First-principles data

compound	symmetry	functional	remark	formation energy from the elements [eV/atom]
LiAuTiMg	F-43m, #216	r2SCAN meta-GGA	-	-0.34
Zn3CdAs4O14	P1	DFT (PBEsol)	-	-1.33
AuHf₄GeN₂	P-6m2, #187	DFT (PBEsol)	-	-1.21
LaCaCsI₆	P312, #149	HSE06 hybrid DFT	doubtful: it includes the strain energy of another functional's geometry	-1.84
Al4GaPAs4	R3m	BEEF-vdW	-	-0.48
GaInScN₃	P3m1, #156	SCAN	doubtful: it includes the strain energy of another functional's geometry	-0.71
Ni₃VSe₄	P-43m, #215	vdW-DF-cx	-	-0.43
Au₃CaB	P4mm, #99	r2SCAN meta-GGA	-	-0.34
Zn₂Cu₆N	P4/mmm, #123	HSE06 hybrid DFT	-	0.12
Zn₂AgCu₃Y	Fmm2, #42	PET-OMat-S (machine-learned potential)	-	-0.22
ordered W₀.₃₇₅Mo₀.₆₂₅	Im-3m, #229	mBEEF	-	-0.01
RhLaMgSi₂	I-4m2, #119	r2SCAN meta-GGA	-	-0.78